First-principles data

single-atom Br adsorbate on the Mo(110) facet by RPBE//rev-vdW-DF2 (remark: the same calculation in rev-vdW-DF2 missed its lab check on binding energies) => adsorption Gibbs free energy ΔG_ads(T, p) at T = 200 °C and p = 10 Pa, harmonic approximation -2.44 eV, adsorption Gibbs free energy ΔG_ads(T, p) at T = 300 °C and p = 10 Pa, harmonic approximation -2.23 eV, adsorption Gibbs free energy ΔG_ads(T, p) at T = 400 °C and p = 10 Pa, harmonic approximation -2.02 eV
MoO2Cl surface species on tetragonal MoSi2(110) with Mo and Si in the outermost layer by optB88-vdW//rev-vdW-DF2 (remark: the same calculation in rev-vdW-DF2 missed its lab check on binding energies) => adsorption Gibbs free energy ΔG_ads(T, p) at T = 200 °C and p = 10 Pa, harmonic approximation -2.98 eV, adsorption Gibbs free energy ΔG_ads(T, p) at T = 300 °C and p = 10 Pa, harmonic approximation -2.68 eV, adsorption Gibbs free energy ΔG_ads(T, p) at T = 400 °C and p = 10 Pa, harmonic approximation -2.39 eV
surface-bound AlH(CH3)Cl on aluminum-terminated Al3Ti(110) by r2SCAN+rVV10//rev-vdW-DF2 (remark: the same calculation in rev-vdW-DF2 missed its lab check on binding energies; some starts fell apart, so it may be short-lived) => adsorption Gibbs free energy ΔG_ads(T, p) at T = 200 °C and p = 10 Pa, harmonic approximation -0.63 eV, adsorption Gibbs free energy ΔG_ads(T, p) at T = 300 °C and p = 10 Pa, harmonic approximation -0.37 eV, adsorption Gibbs free energy ΔG_ads(T, p) at T = 400 °C and p = 10 Pa, harmonic approximation -0.10 eV
surface-bound SiCl2 on (210)-oriented TiSi (silicon termination, axial lengths b < c < a) by rev-vdW-DF2 (remark: this method missed its lab check on binding energies) => adsorption Gibbs free energy ΔG_ads(T, p) at T = 200 °C and p = 10 Pa, harmonic approximation -1.16 eV, adsorption Gibbs free energy ΔG_ads(T, p) at T = 300 °C and p = 10 Pa, harmonic approximation -0.90 eV, adsorption Gibbs free energy ΔG_ads(T, p) at T = 400 °C and p = 10 Pa, harmonic approximation -0.64 eV
CO adsorbed on Ir(211) by rev-vdW-DF2 (remark: this method missed its lab check on binding energies) => adsorption Gibbs free energy ΔG_ads(T, p) at T = 200 °C and p = 10 Pa, harmonic approximation -1.31 eV, adsorption Gibbs free energy ΔG_ads(T, p) at T = 300 °C and p = 10 Pa, harmonic approximation -1.08 eV, adsorption Gibbs free energy ΔG_ads(T, p) at T = 400 °C and p = 10 Pa, harmonic approximation -0.85 eV
IrF3 adsorbed on the Al/Ir-terminated IrAl(110) surface by optB88-vdW//rev-vdW-DF2 (remark: the same calculation in rev-vdW-DF2 missed its lab check on binding energies) => adsorption Gibbs free energy ΔG_ads(T, p) at T = 200 °C and p = 10 Pa, harmonic approximation -3.94 eV, adsorption Gibbs free energy ΔG_ads(T, p) at T = 300 °C and p = 10 Pa, harmonic approximation -3.64 eV, adsorption Gibbs free energy ΔG_ads(T, p) at T = 400 °C and p = 10 Pa, harmonic approximation -3.34 eV
TiBr4 adsorbed on C49 TiSi2(021) with Si termination (a < c < b setting) by r2SCAN+rVV10//rev-vdW-DF2 (remark: the same calculation in rev-vdW-DF2 missed its lab check on binding energies; some starts fell apart, so it may be short-lived) => adsorption Gibbs free energy ΔG_ads(T, p) at T = 200 °C and p = 10 Pa, harmonic approximation 0.74 eV, adsorption Gibbs free energy ΔG_ads(T, p) at T = 300 °C and p = 10 Pa, harmonic approximation 0.99 eV, adsorption Gibbs free energy ΔG_ads(T, p) at T = 400 °C and p = 10 Pa, harmonic approximation 1.24 eV
Al(CH3CH(CH2)CH3)2(CH3O) adsorbed on Al-terminated Al3Ta(110) by r2SCAN+rVV10//rev-vdW-DF2 (remark: the same calculation in rev-vdW-DF2 missed its lab check on binding energies; a bond is so stretched that an adsorbate may be little more than its pieces; some starts fell apart, so it may be short-lived) => adsorption Gibbs free energy ΔG_ads(T, p) at T = 200 °C and p = 10 Pa, harmonic approximation -1.05 eV, adsorption Gibbs free energy ΔG_ads(T, p) at T = 300 °C and p = 10 Pa, harmonic approximation -0.74 eV, adsorption Gibbs free energy ΔG_ads(T, p) at T = 400 °C and p = 10 Pa, harmonic approximation -0.44 eV
H2O2(ads) on Cu(111) by rev-vdW-DF2 (remark: this method missed its lab check on binding energies) => adsorption Gibbs free energy ΔG_ads(T, p) at T = 200 °C and p = 10 Pa, harmonic approximation 0.68 eV, adsorption Gibbs free energy ΔG_ads(T, p) at T = 300 °C and p = 10 Pa, harmonic approximation 0.90 eV, adsorption Gibbs free energy ΔG_ads(T, p) at T = 400 °C and p = 10 Pa, harmonic approximation 1.10 eV
SiH3Cl adsorbed on the Co/Si-terminated CoSi(100) surface by RPBE//rev-vdW-DF2 (remark: the same calculation in rev-vdW-DF2 missed its lab check on binding energies) => adsorption Gibbs free energy ΔG_ads(T, p) at T = 200 °C and p = 10 Pa, harmonic approximation 0.50 eV, adsorption Gibbs free energy ΔG_ads(T, p) at T = 300 °C and p = 10 Pa, harmonic approximation 0.75 eV, adsorption Gibbs free energy ΔG_ads(T, p) at T = 400 °C and p = 10 Pa, harmonic approximation 1.00 eV
AlHI2 adsorbed on the Al/Ni-terminated NiAl(110) surface by r2SCAN+rVV10//rev-vdW-DF2 (remark: the same calculation in rev-vdW-DF2 missed its lab check on binding energies) => adsorption Gibbs free energy ΔG_ads(T, p) at T = 200 °C and p = 10 Pa, harmonic approximation -1.15 eV, adsorption Gibbs free energy ΔG_ads(T, p) at T = 300 °C and p = 10 Pa, harmonic approximation -0.88 eV, adsorption Gibbs free energy ΔG_ads(T, p) at T = 400 °C and p = 10 Pa, harmonic approximation -0.61 eV
O2/NiSi(010) (Ni/Si-terminated, axis convention b < a < c) by rev-vdW-DF2 (remark: this method missed its lab check on binding energies; some starts fell apart, so it may be short-lived) => adsorption Gibbs free energy ΔG_ads(T, p) at T = 200 °C and p = 10 Pa, harmonic approximation -2.08 eV, adsorption Gibbs free energy ΔG_ads(T, p) at T = 300 °C and p = 10 Pa, harmonic approximation -1.83 eV, adsorption Gibbs free energy ΔG_ads(T, p) at T = 400 °C and p = 10 Pa, harmonic approximation -1.59 eV